{"formula": "an antiparallel bilayer of Sb2Te3 in AbCaB CbAcB stacking", "case": "sites lettered from the bottom, anions in capitals", "xc": "rev-vdW-DF2 with spin-orbit coupling", "remark": "not checked against measurements; rough, as the gap is nearly or fully closed", "atom-averaged electrostatic potential of the upper layer minus that of the lower layer [mV]": 41.6}
{"formula": "non-crystalline In-Ga oxide of metal composition In:Ga = 1:5", "case": "O atom (bonded to 1 In and 2 Ga; to 2 Ga without the defect; 2.88 Å from the defect) at interstitial H (charge -1; as H on metal; nearest metals In at 1.8 Å, Ga at 2.5 Å, Ga at 2.7 Å, Ga at 2.9 Å and Ga at 3.0 Å)", "xc": "r²SCAN", "remark": "not checked against measurements; a learned potential made the glass; usually not the lowest form at this charge; without the cell's charged background, about 0.2 eV higher per unit of positive charge; with the core hole its sign may differ", "O 1s binding energy shift in the initial-state approximation, relative to the O mean in the pristine film [eV]": -1.27, "O 1s binding energy shift in the initial-state approximation, relative to the same atom without the defect [eV]": -0.24}
{"formula": "non-crystalline In-Ga oxide of metal composition In:Ga = 1:1", "case": "O atom (bonded to 3 In and 1 Ga; 2.71 Å from the defect) at an O vacancy holding one H (charge -1; as H on metal; the missing O was bonded to 1 In and 3 Ga; nearest metals In at 1.5 Å, Ga at 1.7 Å, Ga at 2.1 Å, Ga at 2.7 Å and Ga at 3.0 Å)", "xc": "LAK on r²SCAN geometries", "remark": "such values missed their lab check; a learned potential made the glass; metals trap two of the electrons, and in HSE06 such forms are almost never as stable as charge +1; includes a lasting rearrangement of the glass", "¹⁷O C_Q [MHz]": -1.36}
{"formula": "am-In2O3", "case": "O atom (bonded to 4 In; 3.91 Å from the defect) at interstitial H (charge +1; as a hydroxyl; nearest metals In at 2.5 Å, In at 2.6 Å, In at 2.7 Å, In at 2.8 Å and In at 2.9 Å)", "xc": "HSE06 on r²SCAN geometries", "remark": "such values missed their lab check; a learned potential made the glass; the sign means little, as η is near 1", "¹⁷O C_Q [MHz]": -1.49}